Computed values

crystal & space group & case & method & remark & result \\
\hline
bare Ru(0001) surface & - & O atom (in CH3O2S; bonded to S, and to Ru of the surface; one of 2 alike) of reacted MeSO3H (split into CH3O2S (on Ru) and OH (on Ru)), coverage = 0.99/nm2 & r²SCAN+rVV10 & other products may be lower & bond length O-S 1.52 Å; bond length O-Ru (to the surface) 2.19 Å; height above the adsorbate-free surface's top heavy atom 2.2 Å \\
clean TiN(100) & - & reaction Ru(EtCp)2 → C14H17Ru* + H* (by C-H scission, on the surface's metal atoms; Ru(EtCp)2 = bis(ethylcyclopentadienyl)ruthenium) at a full inhibitor layer of 3-hexyne (bound by hexyne → C6H9* + ½ H2; 2.8 per nm²), less one molecule per cell,, supercell area 1.78 nm², p_gas = 10 Pa & transition-state theory on rev-vdW-DF2//r²SCAN+rVV10 & not checked against measurements; assumes that the H is carried off; its electronic state is in doubt; with estimated vibrations & log10 of the net rate per site in s⁻¹, ignoring competing reactions (150 °C) -11.8; log10 of the net rate per site in s⁻¹, ignoring competing reactions (250 °C) -9.7; log10 of the net rate per site in s⁻¹, ignoring competing reactions (350 °C) -8.3 \\
wurtzite Al0.75Sc0.25N with 8.33% Ga on the cation sublattice & - & (0001)-oriented film at -3% biaxial strain, single Al32Sc12Ga4N48 special quasirandom structure, monodomain & DFT-PBEsol & not checked against measurements & piezoelectric constant e33 1.32 C/m²; piezoelectric constant e31 -0.78 C/m²; piezoelectric constant e15 -0.51 C/m²; piezoelectric constant e31,f of a clamped film -1.35 C/m² \\
low-density non-crystalline InGaZnO4 (mass density 5.24 g/cm³) & - & Zn atom (bonded to 5 O at 1.99 to 2.19 Å) (the higher in coupling of 2 such), undefected host, quenched structure no. 5 & HSE06 on r²SCAN geometries & such values missed their lab check; a learned potential made the glass & quadrupole coupling C_Q of ⁶⁷Zn 19.7 MHz \\
pristine W(110) & - & reaction C6H6N* + H2 → aniline + H* at a full inhibitor layer of aniline (bound by aniline → C6H6N* + ½ H2; 2.0 per nm²), supercell area 1.48 nm², p_gas = 10 Pa & transition-state theory on rev-vdW-DF2//r²SCAN+rVV10 & r2SCAN+rVV10 missed its lab check on layers' densities and losses & Arrhenius activation energy of desorption of the gaseous product (250 °C) 2.81 eV; log10 of the rate constant of desorption of the gaseous product in s⁻¹ (250 °C) -6.8 \\
low quartz (SiO2) & - & pair made of C substituting for O and N substituting for O, charge 0, C1 symmetry, atom: the defect's C, with 1 N and 2 Si as neighbours & DFT-r2SCAN & - & single-atom (Einstein) wavenumber (stiffest axis, with all other atoms held) 918 cm-1; single-atom (Einstein) wavenumber (middle axis, with all other atoms held) 813 cm-1; single-atom (Einstein) wavenumber (softest axis, with all other atoms held) 424 cm-1 \\
(Al + Ta)-doped rutile TiO2 (8-f.u. cell, Ti sites substituted with 1 Al and 1 Ta) & - & most energetically favorable configuration examined, (001) film with 0% biaxial misfit strain, symmetry Cm, ideal rutile parent-cell axes a ≤ b & PBEsol on r²SCAN+rVV10 geometries & not checked against measurements & mean Born effective charge of Ta along a 7.09 e; mean Born effective charge of Ta along b 7.09 e; mean Born effective charge of Ta along c 8.60 e; mean Born effective charge of O along a -2.90 e; mean Born effective charge of O along b -2.90 e; mean Born effective charge of O along c -3.40 e \\
free-standing (010) slab of antipolar orthorhombic (Pbca) HfO2 with 4 cation layers & - & indexed with a = 10.0 Å, b = 5.2 Å, c = 5.0 Å, no adsorbates & one-shot HSE06 on r²SCAN+rVV10 orbitals and geometries & not checked against measurements; it may have no barrier to the lower form; only metastable; the k-mesh can miss a band edge & ionisation energy (mean of both faces) 9.10 eV; electron affinity (mean of both faces) 3.76 eV; calculated band gap (counting any surface states) 5.3 eV \\
C2H2(ads) → CHC(ads) + H(ads) on the Ir(111) surface & - & - & rev-vdW-DF2 & not checked against measurements & reaction energy (each species adsorbed separately) 0.56 eV \\
amorphous In-Ga-Zn oxide (In:Ga:Zn = 2:1:1) & - & Zn atom (bonded to 3 O; to 4 O without the defect; 1.62 Å from the defect) at an O vacancy (charge 0; the missing O was bonded to 1 Ga and 2 Zn; nearest metals Ga at 1.6 Å, Zn at 1.6 Å, Zn at 2.8 Å, Zn at 3.0 Å and Zn at 3.3 Å) & DFT-r2SCAN & such values missed their lab check; a learned potential made the glass & quadrupole coupling C_Q of ⁶⁷Zn 16.2 MHz; field-gradient asymmetry η 0.22 \\
S impurity in the bcc-Mo Σ3(110) twist GB & - & 0.84 nm² per solute atom & DFT-PBEsol & the same calculation in r2SCAN missed its lab check & segregation energy from a substitutional site in bulk Mo (negative if bound) (most stable site) -0.53 eV \\
gas-phase reaction [AlH2(OMe)]2 → 2 AlH2(OMe) & - & - & r²SCAN-D4//PBE0-D3(BJ) & not checked against measurements & dissociation enthalpy at 298 K 247.4 kJ/mol \\
aqueous reaction Si(NH2)(OH)2-NH2 + OH⁻ (Si–N scission, SiN_x cluster model) & - & associative attack at 1 molar etchant, with 3 more water molecules included explicitly & DLPNO-CCSD(T)/CBS//B3LYP-D4 plus ωB97M-V/SMD solvation & this method missed its lab check & Gibbs energy of the reactant complex relative to the separated reactants (25 °C) 1.1 kJ/mol; Gibbs energy of the first transition state relative to the separated reactants (Si-O forms and H transfer, 25 °C) 51.6 kJ/mol; Gibbs energy of the first intermediate relative to the separated reactants (adduct, 25 °C) 23.5 kJ/mol; Gibbs energy of the second transition state relative to the separated reactants (H transfer, 25 °C) 35.6 kJ/mol; Gibbs energy of the second intermediate relative to the separated reactants (adduct, 25 °C) 11.3 kJ/mol; Gibbs energy of the third transition state relative to the separated reactants (H transfer, 25 °C) 19.8 kJ/mol \\
surface decomposition of CH2NH2* to CHNH2* + H* on the Si termination of tetragonal-phase WSi2(112) & - & - & harmonic transition-state theory on r²SCAN+rVV10//rev-vdW-DF2 & the same calculation in rev-vdW-DF2 missed its lab check on barriers; the surface itself rearranges; the barrier may be too low, as DFT didn't follow the whole path & log10 of the backward rate constant in s⁻¹ (300 °C, per site at unit coverages) 4.5 \\
YPd2Sn & Fm-3m & r2SCAN structure & LAK & the lattice has imaginary phonons at 295 K in one or more functionals & product ρλ of resistivity and mean free path (constant mean free path) 14.4 ×10⁻¹⁶ Ω m² \\
a-InGaZnO (In:Ga:Zn = 4:1:1) & - & Ga atom (bonded to 5 O; 3.76 Å from the defect) at interstitial H (charge -1; as a hydroxyl; nearest metals In at 2.3 Å, Zn at 2.4 Å, In at 2.6 Å, In at 2.7 Å and In at 3.4 Å) & LAK on r²SCAN geometries & such values missed their lab check; a learned potential made the glass; it may ionize in a larger cell; metals trap two of the electrons, and in HSE06 such forms are almost never as stable as charge +1; includes a lasting rearrangement of the glass & quadrupole coupling C_Q of ⁷¹Ga 16.2 MHz \\
β-Si3N4 & P63/m & C on Si's site next to a vacancy of N, charge 0, spin 1/2, on the N site with 3 Si at a mean 1.73 Å, about Cs symmetry, nucleus: Si with 4 N at 1.73 to 1.74 Å, 5.17 Å from the atom with the most spin, mean of 2 alike & DD-PBE0 on HSE06 geometries & the isotropic part lacks core polarization & isotropic ²⁹Si hyperfine coupling a -5.43 MHz; axial ²⁹Si hyperfine coupling b (A∥ = a + 2b) -0.36 MHz \\
amorphous In-Ga-Zn oxide (In:Ga:Zn = 5:1:3) & - & O atom (neighbours Zn at 1.96 Å (which has 4 O), Zn at 1.98 Å (4 O), In at 2.16 Å (5 O), In at 2.28 Å (6 O)), defect-free, quenched sample 3 & r²SCAN ΔSCF & not checked against measurements; a learned potential made the glass & core-level O 1s binding-energy shift (relative to its element's mean in the defect-free film) 0.27 eV \\
H-capped Si(100)-(2×1) dimer surface, one H per dimer atom, after F substitution of 1.7 H per square nanometre & - & surface unit cell of 1.18 nm² & HSE06//r²SCAN+rVV10 & r2SCAN+rVV10 missed its lab check on level shifts & shift of the vacuum level from the unmodified surface (against the potential deep in the slab) 0.41 eV \\
B33 ZrAl & - & - & r²SCAN with spin–orbit coupling & not checked against measurements & product ρλ of resistivity and mean free path (constant mean free path, along a) 7.28 ×10⁻¹⁶ Ω m²; product ρλ of resistivity and mean free path (constant mean free path, along b) 22.3 ×10⁻¹⁶ Ω m²; product ρλ of resistivity and mean free path (constant mean free path, along c) 21.0 ×10⁻¹⁶ Ω m²; product ρλ of resistivity and mean free path (constant mean free path, averaged over directions) 13.0 ×10⁻¹⁶ Ω m² \\
3C-SiC & - & Zn substituting for C, chemical potentials referenced to the elemental phases & DFT-HSE06 & not checked against measurements & formation energy with Fermi level at valence band top (charge -1) 9.83 eV \\
Ta + Au system (two neutral atoms in free space) & - & lowest state found, E_int/Vnn, with Vnn the nuclear repulsion energy & scalar-relativistic r²SCAN & not checked against measurements; lacks spin-orbit coupling, which matters here & screening function (1.1 Å apart) 0.00248; screening function (1.2 Å apart) 0.00169; screening function (1.3 Å apart) 0.00115; screening function (1.4 Å apart) 0.000773; screening function (1.5 Å apart) 0.000512; screening function (1.6 Å apart) 0.000330 \\
two CsCl-type IrAl(110) crystals separated by 7 atomic planes of rock-salt TiN(111) with Ti termination & - & bottom-to-top order, 6:10:6 commensurate interface supercell (surface cells per layer), max. strain 1.3%, layer-to-layer twist of close-packed rows 19°, then 19° & RPBE & the same calculation in r2SCAN missed its lab check; an idealized interface & work of adhesion (between the TiN and the upper IrAl) 3.57 J/m² \\
the gas-phase reaction AlMe2(hmds) → AlMe2 + hmds & - & hmds: bis(trimethylsilyl)amido & a collision-limit estimate on CCSD(T)//PBE0-D3(BJ) & not checked against measurements & log10 of an upper bound on the high-pressure rate constant in s⁻¹ (200 °C) -32.2; log10 of an upper bound on the high-pressure rate constant in s⁻¹ (300 °C) -23.0; log10 of an upper bound on the high-pressure rate constant in s⁻¹ (400 °C) -16.6 \\
neutral In–Sb bond hydrolysis in In(OH)2(H2O)–SbH2 (InSb cluster model) in water & - & +3 explicit H2O, pure H2O, hydrolysis & PBE0-D3(BJ)/SMD//B3LYP-D4 & this method missed its lab check; no saddle was found, so a constrained structure stands in for it; includes the metal's uptake of water; the metal may hold too few waters & Gibbs energy of the second transition state relative to the separated reactants (In-Sb breaks, 25 °C) 73.3 kJ/mol \\
wurtzite AlN co-doped with Mg (8.33% of cation sites) and Ti (8.33% of cation sites) & - & (0001) thin film under +2% biaxial strain, one quasirandom Al40Mg4Ti4N48 supercell & DFT-PBEsol & not checked against measurements & static permittivity perpendicular to c (at fixed strain) 9.51; static permittivity along c (at fixed strain) 12.73 \\
a-InGaZnO (In:Ga:Zn = 1:3:6) & - & In atom (bonded to 5 O; 3.84 Å from the defect) at an O vacancy holding one H (charge +1; as H on metal; the missing O was bonded to 1 Ga and 3 Zn; nearest metals Ga at 1.7 Å, Zn at 2.1 Å, Zn at 2.4 Å, Zn at 2.8 Å and Zn at 3.3 Å) & LAK on r²SCAN geometries & such values missed their lab check, which had only other elements; a learned potential made the glass; the sign means little, as η is near 1 & quadrupole coupling C_Q of ¹¹⁵In 174 MHz \\
substitutional defect Ir_Pt in an unsupported 1T-PtSe2 sheet one monolayer thick & - & - & DFT-HSE06 & a hybrid suits the metal reservoir poorly; not checked against measurements & formation energy when neutral (from fcc Ir and fcc Pt) 0.91 eV \\
SiH3SiH2 adsorbed on Sc/Si-terminated ScSi(010) (axes c < a < b) & - & - & r²SCAN+rVV10//rev-vdW-DF2 & the same calculation in rev-vdW-DF2 missed its lab check & formation energy (against SiH4(g) and H2(g)) -1.73 eV \\
N(CH3)3(ads) → CH3N(CH2)CH3(ads) + H(ads) on the Rh(111) surface & - & - & r²SCAN+rVV10//rev-vdW-DF2 & not checked against measurements; the slab's lower magnetic state isn't used & reaction energy (each species adsorbed separately) -0.23 eV \\
Y + In system (two neutral atoms in free space) & - & energies in the center-of-mass system, collision at zero impact parameter, lowest state found & scalar-relativistic PBE0 & not checked against measurements & distance of closest approach (at 1000 eV) 0.692 Å; distance of closest approach (at 3000 eV) 0.487 Å \\
gas-phase reaction WO2Br2 → WOBr2 + O & - & - & PBE0-D3(BJ) & - & W-O distance to the leaving ligand in the reactant 1.686 Å; total Wiberg-Mayer bond order to the leaving ligand 1.85; relaxed force constant of the bond that breaks 932 N/m; Bader charge on the leaving ligand in the reactant -0.84 e; electronic dissociation energy to unrelaxed fragments 714 kJ/mol \\